Computed values

NbS2 (space group R-3m), -1% biaxial strain in the (0001) plane by GFN1-xTB (tight binding) -> electronic density of states near the Fermi level (within about 0.2 eV) 1.048 states/eV per atom, mean Fermi velocity ⟨v$_{F}$⟩ 2.085 10⁵ m/s, E$_{strain}$ 0.712 meV per atom, mean in-plane normal stress in the tension-positive convention -1.020 GPa
fluorite-type PtAl2 (space group Fm-3m), -1.2% uniaxial strain along [001] by DFT (PBEsol) -> electronic density of states near the Fermi level (within about 0.2 eV) 0.393 states/eV per atom, mean Fermi velocity ⟨v$_{F}$⟩ 9.914 10⁵ m/s, E$_{strain}$ 0.734 meV per atom, uniaxial normal stress (compression negative) -1.165 GPa
A15 V$_{3}$Au (space group Pm$\bar{3}$n), (001) biaxial strain, ε = -1.2% by OFR2 (remark: doubtful: the average over energy may be far from the value at the Fermi level itself, and can even change the other way) -> electronic density of states near the Fermi level (within about 0.2 eV) 1.678 states/eV per atom
Zr2GeN (space group P63/mmc) by HSE06 hybrid DFT -> electronic density of states near the Fermi level (within about 0.2 eV) 0.331 states/eV per atom, modulus of rigidity (Hill average) 84.97 GPa, Young's modulus E in the Hill approximation 218.6 GPa, C$_{11}$ 245.4 GPa, C$_{12}$ 121.3 GPa, C$_{13}$ 130.0 GPa
SrAgO2 (space group P4/mmm), +1.6% uniaxial strain along [001], other dimensions held by DFT-LDA -> electronic density of states near the Fermi level (within about 0.2 eV) 0.161 states/eV per atom, mean Fermi velocity ⟨v$_{F}$⟩ 8.007 10⁵ m/s, E$_{strain}$ 1.738 meV per atom, uniaxial normal stress (compression negative) 2.362 GPa
PdCoO$_{2}$ delafossite, +0.5% [0001] uniaxial strain by LDA (VWN) -> electronic density of states near the Fermi level (within about 0.2 eV) 0.196 states/eV per atom, mean Fermi velocity ⟨v$_{F}$⟩ 4.476 10⁵ m/s
Mg$_{2}$AuNi (space group P4/mmm) by HISS -> electronic density of states near the Fermi level (within about 0.2 eV) 0.336 states/eV per atom, mean Fermi velocity ⟨v$_{F}$⟩ 9.526 10⁵ m/s
La2AgAuIn2Ga4 (space group C2), +0.8% biaxial strain in the (001) plane by HSE06 hybrid DFT -> electronic density of states near the Fermi level (within about 0.2 eV) 0.209 states/eV per atom, E$_{strain}$ 1.417 meV per atom, mean in-plane normal stress in the tension-positive convention 1.173 GPa
RuCu$_{2}$Al (space group Pmmm) by DFT-LDA -> electronic density of states near the Fermi level (within about 0.2 eV) 0.345 states/eV per atom, mean Fermi velocity ⟨v$_{F}$⟩ 5.109 10⁵ m/s
hcp Pt (space group P6$_{3}$/mmc) by r²SCAN+SOC (remark: doubtful) -> electronic density of states near the Fermi level (within about 0.2 eV) 1.440 states/eV per atom
TaAu$_{5}$ (space group C2/m) by DFT (PBEsol) -> electronic density of states near the Fermi level (within about 0.2 eV) 0.449 states/eV per atom, modulus of rigidity (Hill average) 39.04 GPa, Young's modulus E in the Hill approximation 109.2 GPa, Voigt-Reuss-Hill Poisson ratio ν$_{VRH}$ 0.398, aggregate compressional wave velocity V$_{P}$ 3.496 km/s, transverse elastic wave velocity in the polycrystal 1.439 km/s
AuAl (space group P2$_{1}$3) by r²SCAN-L -> electronic density of states near the Fermi level (within about 0.2 eV) 0.200 states/eV per atom
PdAuAgSn2 (space group P3m1) by HSE06 hybrid DFT -> electronic density of states near the Fermi level (within about 0.2 eV) 0.265 states/eV per atom
Mg$_{4}$IrCu (space group I422), external pressure of 5 GPa by vdW-DF3-opt2 -> electronic density of states near the Fermi level (within about 0.2 eV) 0.225 states/eV per atom
TiPt2In (space group P4/mmm), on the lattice of ScPt2In by LDA+SOC -> electronic density of states near the Fermi level (within about 0.2 eV) 0.729 states/eV per atom, mean Fermi velocity ⟨v$_{F}$⟩ 3.166 10⁵ m/s
TaZnRhAl (space group F$\bar{4}$3m) by HSE06 hybrid DFT -> electronic density of states near the Fermi level (within about 0.2 eV) 0.413 states/eV per atom, mean Fermi velocity ⟨v$_{F}$⟩ 4.853 10⁵ m/s